Calculated properties

| formula | case | method | remark | result |
|---|---|---|---|---|
| a-SiO2 (4.1 OH/nm²) | reaction Ru(PhEt)(Et-chd) → Ru(PhEt)* + Et-chd (with further changes of bonds; Ru(PhEt)(Et-chd) = (1-ethyl-1,4-cyclohexadiene)(ethylbenzene)ruthenium), 1.45 nm² cell | r2SCAN+rVV10 | one patch of a glass that a learned potential made; other bonds change too; the slab has a lower form | Bader charge of the reacting O atom at the transition state -1.45 e; Bader charge of the reacting Ru atom at the transition state 0.65 e |
| a-HfO2 (6.7 OH/nm²) | reaction O-H* + Hf(MeCp)2Me2 → O-Hf(MeCp)Me2* + MeCpH (Hf(MeCp)2Me2 = dimethylbis(methylcyclopentadienyl)hafnium) at a full inhibitor layer of bis(dimethylamino)dimethylsilane (bound by SiMe2(NMe2)2 + H* → SiC4H12N* + C2H7N; 1.7 per nm²), less one molecule per cell,, 1.19 nm² cell | r2SCAN+rVV10 | an unconfirmed saddle; one patch of a glass that a learned potential made | Bader charge of the reacting O atom at the transition state -1.28 e; Bader charge of the reacting H atom at the transition state 0.43 e; Bader charge of the reacting Hf atom at the transition state 2.32 e; Bader charge of the reacting C atom at the transition state -0.21 e |